Computed values

At the r²SCAN with a full core hole level, the mean spectrum of 32 random O atoms in reduced-density amorphous InGaZnO4 (ρ = 5.24 g cm⁻³) (1 eV-broadened spectrum of the pristine material, energy-calibrated to the exp. ZnO peak) (remark: such values missed their lab check; a learned potential made the glass) shows an onset of the O K-edge absorption (where the cross-section reaches 0.25 Mb) of 531.98 eV, a centroid of the O K-edge absorption (over 528 to 548 eV) of 538.52 eV and a peak energy of the O K-edge absorption (the only peak) of 534.4 eV.